Simulation summary

compound; symmetry; case; method; remark; result
tetragonal SnCd4Se5; I-4, No. 82; cell parameters taken from Cd4ZnSe5; r²SCAN; -; mh* (harmonic average over directions) 3.459 mₑ
post-aragonite CaCO3; Pmmn; at 8 GPa; rSCAN; -; mh* (harmonic average over directions) 1.333 mₑ
trigonal Mg4S2SeTe; P3m1, No. 156; -; GGA-PBEsol; -; "mh* (harmonic average over directions) 0.469 mₑ; Hill shear modulus 14.38 GPa; Hill Young's modulus EH 39.22 GPa; second-order elastic constant C11 70.44 GPa; second-order elastic constant C12 40.19 GPa"
cubic BaTiO3; Pm-3m; -2.4% biaxial strain in the (001) plane, other dimensions held; GGA-PBEsol; doubtful; mh* (harmonic average over directions) 1.115 mₑ